With r²SCAN, we obtain for BeTe (space group F-43m) (in shear on (111) along [-1-12], other stresses relaxed) an interatomic distance of the most elongated Be-Te neighbor pair at 0% applied shear strain of 2.452 angstrom, an interatomic distance of the most elongated Be-Te neighbor pair at 1.4% applied shear strain of 2.452 angstrom, an interatomic distance of the most elongated Be-Te neighbor pair at 3.5% applied shear strain of 2.454 angstrom, an interatomic distance of the most elongated Be-Te neighbor pair at 7% applied shear strain of 2.459 angstrom, an interatomic distance of the most elongated Be-Te neighbor pair at 10.5% applied shear strain of 2.470 angstrom and an interatomic distance of the most elongated Be-Te neighbor pair at 14% applied shear strain of 2.484 angstrom.